Simulation summary

Crystal; Space group; System; Theory; Remark; Result
Ti(CH3)Br3 on the γ-TiAl(110) surface terminated by Al; -; -; rev-vdW-DF2; -; longest C–H bond in the adsorbed species 1.11 Å
α-quartz SiO2; No. 154; Pt in an interstitial position, total spin moment of 1 μB in the -1 charge state and 0 μB in the -2 charge state, with a metastable structure in the -1 charge state; DFT (r2SCAN); "one charge is never the lowest (negative U); such values missed their lab check"; "Franck–Condon relaxation energy in charge state -1 after a vertical transition from charge state -2 0.91 eV; HR factor, q = -1, starting at the q = -2 geometry 40; effective mode energy in charge state -1, one-dimensional -1/-2 configuration coordinate 16 meV; Franck–Condon relaxation energy in charge state -2 after a vertical transition from charge state -1 1.04 eV; HR factor, q = -2, starting at the q = -1 geometry 48; effective mode energy in charge state -2, one-dimensional -1/-2 configuration coordinate 16 meV"
Ta at the symmetric [1-210] tilt grain boundary with (10-11) boundary plane in hcp Ru; -; 0.66 nm² per solute atom; DFT (r2SCAN); not checked against measurements; E_seg^FS (substitutional site in bulk Ru → as-cleaved surface site, negative = bound) -0.02 eV
gas-phase reaction IrCp(C2H4)2 → IrCp(C2H4) + C2H4; -; -; a collision-limit estimate on ωB97M(2)//PBE0-D3(BJ); not checked against measurements; "log10 of the upper-bound first-order rate constant (s⁻¹) in the high-pressure limit at 200 °C -5.0; log10 of the upper-bound first-order rate constant (s⁻¹) in the high-pressure limit at 300 °C -0.9; log10 of the upper-bound first-order rate constant (s⁻¹) in the high-pressure limit at 400 °C 2.0"
layered hexagonal (held flat) Al0.67Sc0.33N with La on 8.33% of the cation sites; -; clamped to the wurtzite phase's (0001) plane at +1% biaxial strain, one quasi-random Al28Sc16La4N48 cell; DFT (r2SCAN); not checked against measurements; energy relative to the wurtzite film 252.7 meV per formula unit
bare bixbyite In2O3(111); -; reaction InCl3(THF)* + THF(g) → InCl3(THF)2* at a top In atom (originally bonded to 5 O), 1.78 nm² cell; r²SCAN+rVV10; "not checked against measurements; a state may be metastable"; reaction energy of the ligand's uptake -0.63 eV
amorphous InGaZnO4 quenched at 270 K/ps; -; "O atom (bonded to 1 In and 3 Ga; 3.68 Å from the defect) at an O vacancy holding one H (charge -1; as H on metal; the missing O was bonded to 1 In, 1 Ga and 1 Zn; nearest metals Zn at 1.5 Å, Ga at 2.0 Å, In at 2.8 Å, In at 3.2 Å and Ga at 3.3 Å)"; DFT (r2SCAN); "not checked against measurements; a learned potential made the glass; it may ionize in a larger cell; metals trap two of the electrons, and in HSE06 such forms are almost never as stable as charge +1; without the cell's charged background, about 0.2 eV higher per unit of positive charge; with the core hole its sign may differ"; "O 1s binding energy shift in the initial-state approximation, relative to the O mean in the pristine film -0.14 eV; initial-state ΔBE(O 1s) vs. the same atom without the defect 0.13 eV"
2H-WSe2 (P63/mmc) with P on 6.25% of the Se sites (2.0×10²¹ cm⁻³); -; bulk layered crystal, periodic array of neutral dopants, at the undoped r2SCAN+rVV10 lattice, no spin-orbit coupling; r²SCAN on r²SCAN+rVV10 geometries; not checked against measurements; "energy of the VBM above the Fermi level for the undoped host at the same hole concentration, assuming rigid bands 0.456 eV; g(EF) of the undoped host in the rigid-band model at equal hole concentration 1.2e+22 per eV per cm³"
Si-substituted ZrO2 with the tetragonal P42/nmc structure and an Si cation fraction of 6.25%; -; film constrained in plane to the (001) net of the polar phase, biaxially strained by +2%, own lowest-energy orientation, alloy modeled by one Zr30Si2O64 SQS; HSE06 on r²SCAN+rVV10 geometries; "the same calculation in r2SCAN+rVV10 missed its lab check; the tetragonal cell is distorted, and is tetragonal only on average"; energy relative to the monoclinic film 43.2 meV per formula unit
anion dissociation ((SiCl3)2O⁻ → SiCl3OSiCl2 + Cl⁻, gas phase); -; parent molecule: hexachlorodisiloxane; ωB97M-V//ωB97X-D3(BJ); not checked against measurements; dissociation energy at 0 K 2.04 eV
Al2Y; Fd-3m; interstitial Al; DFT (r2SCAN); a host atom left its site as it relaxed; "relaxation volume V_rel calculated with a supercell of 192 lattice sites 27.4 Å3; minimum interatomic distance between the defect atom and Al 2.45 Å"
fcc Cu(111) / 1 atomic plane of hcp Ru(0001) / fcc Cu(111) junction; -; listed from the bottom up, coherent, strained by up to 6.5%, close-packed rows parallel, the two leads aligned; RPBE; "the same calculation in r2SCAN missed its lab check; an idealized interface"; thermodynamic work of adhesion, Ru/upper Cu interface 2.93 J/m^2
hydroxylated rutile SnO2(110), with 4.7 terminal OH and 4.7 bridging OH per nm², after adsorbing 4.7 HCl per nm²; -; 1.29 nm² cell; r²SCAN+rVV10; sensitive to the slab's thickness; "average Bader atomic charge before the modification, for lifted surface O bonded to 1 of the added H -1.24 e; mean Bader charge after the modification, lifted surface O bonded to 1 H of the added atoms -1.19 e"
adsorbed AlBr on Al/Sc-terminated Al3Sc(111); -; -; rev-vdW-DF2; this method missed its lab check; "chemisorption or physisorption energy (negative if bound) -2.04 eV; formation energy w.r.t. Al(s) + HBr(g) + H2(g) -1.66 eV"
antipolar orthorhombic (Pbca) HfO2 with Ce on 18.8% of the cation sites; -; stress-free, one quasi-random Hf26Ce6O64 cell; r²SCAN+rVV10; not checked against measurements; E − E_Pca2_1 -6.2 meV per formula unit
wurtzite AlN; -; N self-interstitial, charge +1, spin 1, about Cs symmetry, nucleus: N with 1 N at 1.27 Å and 2 Al at 1.90 to 1.92 Å, part of the defect and with the most spin, mean of 2 alike; hybrid DFT (HSE06); -; "¹⁴N HFC principal value Aii (lowest in magnitude) 8.31 MHz; principal component of A(¹⁴N) with the second-largest magnitude -13.3 MHz; ¹⁴N hyperfine A-tensor eigenvalue with the largest absolute value 35.6 MHz; core polarisation term of the ¹⁴N isotropic HFCC -22.7 MHz"
Co6 cluster on Ta(110); -; most stable configuration found, no reaction with the surface; r²SCAN+rVV10; "this method missed its lab check; its magnetic state differs between methods; the reference is hcp Co, though this method puts fcc lower"; formation energy per atom relative to the bulk metal 0.16 eV
pristine Mo(110); -; "surface Mo atom (bonded to 10 Mo, and to 2 C and Co of the adsorbate; 0.2 Å above the adsorbate-free surface's top heavy atom) beside intact adsorbed CoCp2, areal coverage of 0.89 per square nanometer"; r²SCAN+rVV10; partly dissociated, with a bond stretched by over 18%; "shortest Mo–Mo bond length 2.68 Å; maximum bond distance r_max(Mo–Mo) 3.20 Å; shortest Mo–C bond length to the adsorbate 2.24 Å; length of the longest molybdenum–carbon bond to the adsorbed species 2.43 Å; surface–adsorbate Mo–Co bond length 3.02 Å"
isolated Ar⁰–Bi⁰ atom pair; -; lowest electronic state found, interaction energy divided by the bare nuclear Coulomb repulsion; scalar-relativistic r²SCAN; "not checked against measurements; lacks spin-orbit coupling, which matters here"; "screening function φ(1 Å) 0.00900; screening function φ(1.1 Å) 0.00676; screening function φ(1.2 Å) 0.00510; screening function φ(1.3 Å) 0.00385; screening function φ(1.4 Å) 0.00289; screening function φ(1.5 Å) 0.00216"
oxygen vacancy in 2:1:1 amorphous In-Ga-Zn oxide (In:Ga:Zn cation ratio); -; 171-atom model no. 7, EF = E_CBM, chemical potential from ½O2; HSE06 (relaxed in HSE06); "a learned potential made the glass; not checked against measurements"; "minimum formation energy among the sites for charge +2 1.71 eV; minimum formation energy among the sites for charge 0 2.17 eV"
GaAs:C (F-43m, N_C = 8.1×10²⁰ cm⁻³, 3.7% of Ga sites); -; neutral dopants in a periodic supercell, undoped r2SCAN lattice parameters, without SOC; HSE06 on r²SCAN geometries; "not checked against measurements; its carriers are neither clearly free nor bound"; L-valley energy relative to the conduction band minimum in the undoped host 0.405 eV
HfCl4 on unpassivated, bare Ni(111); -; intact molecule, surface coverage 1.20 nm^-2; rev-vdW-DF2; the same calculation in r2SCAN+rVV10 missed its lab check; E_slab+ads − E_slab − E_ads,free -1.73 eV
amorphous 1:1:2 indium-gallium-zinc oxide; -; In atom (bonded to 6 O at 2.11 to 2.37 Å), quenched structure 4, no defects; HSE06 on r²SCAN geometries; "such values missed their lab check, which had only other elements; a learned potential made the glass; the sign means little, as η is near 1"; indium-115 quadrupolar coupling C_Q -166 MHz
Al(CH3CH(CH2)CH3)3F* → Al(CH3CH(CH2)CH3)2F* + CH3CH(CH2)CH3* on the Al-terminated RuAl(100) surface; -; -; optB88-vdW//rev-vdW-DF2; "the same calculation in rev-vdW-DF2 missed its lab check; only an estimate, as no saddle converged"; reaction barrier measured from the adsorbed reactant 1.00 eV